Simulation summary

Hf2ON2 (space group P1, No. 1) by r2SCAN meta-GGA → ΔH_f -2.46 eV/atom
Na2MnCr2Se6 (space group C2/m, No. 12) by r2SCAN meta-GGA → ΔH_f -0.98 eV/atom
Sm2Ni3Si5 (space group Ibam, No. 72) by r2SCAN meta-GGA → ΔH_f -0.81 eV/atom
La3Cu8Ga3 (space group C2/m, No. 12) by r2SCAN meta-GGA → ΔH_f -0.31 eV/atom
LaCo2Ru (space group R-3m, No. 166) by r2SCAN meta-GGA → ΔH_f -0.02 eV/atom
La5Ir2Ge (space group I4/mcm, No. 140) by r2SCAN meta-GGA → ΔH_f -0.77 eV/atom
La3BeAlS7 (space group P63, No. 173) by r2SCAN meta-GGA → ΔH_f -2.00 eV/atom
SrVP (space group P4/nmm, No. 129) by r2SCAN+rVV10 → ΔH_f -0.94 eV/atom
La2InSn5 (space group Pbam, No. 55) by r2SCAN meta-GGA → ΔH_f -0.58 eV/atom
V4W5 (space group C2/m) by r2SCAN meta-GGA → ΔH_f -0.09 eV/atom
CaCo2SiC (space group Cmcm, No. 63) by r2SCAN meta-GGA → ΔH_f -0.29 eV/atom
Cs2TeSe4 (space group C2/m, No. 12) by r2SCAN+rVV10 → ΔH_f -0.78 eV/atom
Ag3ScF6 (space group P6322, No. 182) by r2SCAN meta-GGA → ΔH_f -2.36 eV/atom
Li4Y3PuTe8 (space group R-3m) by r2SCAN+rVV10 → ΔH_f -1.48 eV/atom
YBi2 (space group I4/mcm, No. 140) by r2SCAN+rVV10 → ΔH_f -0.65 eV/atom
Cs3Cu2NpBr9 (space group P-3m1) by r2SCAN+U+rVV10 → ΔH_f -1.54 eV/atom
Na2MgPdH6 (space group P4/mmm, No. 123) by r2SCAN meta-GGA → ΔH_f -0.27 eV/atom
FeIr2Pd (space group R-3m) by r2SCAN meta-GGA → ΔH_f -0.02 eV/atom
RaSr2O3 (space group P-3m1, No. 164) by r2SCAN meta-GGA → ΔH_f -2.78 eV/atom
Y3Ni7Cu2 (space group R-3m, No. 166) by r2SCAN meta-GGA → ΔH_f -0.34 eV/atom
LiRhTiO4 (space group Imma) by r2SCAN meta-GGA → ΔH_f -2.27 eV/atom
Fr2CdFe(CN)6 (space group Fm-3m, No. 225) by r2SCAN meta-GGA → ΔH_f -0.18 eV/atom
Cs2RbRhCl6 (space group Fm-3m) by r2SCAN+rVV10 → ΔH_f -1.81 eV/atom
ScMg (space group Pmmn, No. 59) by r2SCAN meta-GGA → ΔH_f -0.03 eV/atom
K3SbCl7 (space group Cm) by r2SCAN+rVV10 → ΔH_f -1.66 eV/atom
C7H8CuIN2O2 (space group P-1, No. 2) by r2SCAN+rVV10 → ΔH_f -0.27 eV/atom
Ca2NpPuP4 (space group P2/m, No. 10) by r2SCAN meta-GGA → ΔH_f -1.40 eV/atom
HfTi2Ni3PdAs4 (space group Pm, No. 6) by r2SCAN meta-GGA → ΔH_f -0.76 eV/atom
MgCd3Cl8 (space group R-3m) by r2SCAN+rVV10 → ΔH_f -1.62 eV/atom
Sr3WN3 (space group P63/m, No. 176) by r2SCAN meta-GGA → ΔH_f -0.97 eV/atom
BaPd4O8 (space group R-3m, No. 166) by r2SCAN meta-GGA → ΔH_f -0.87 eV/atom
Ca2CdSb2 (space group Cmc21) by r2SCAN+rVV10 → ΔH_f -0.96 eV/atom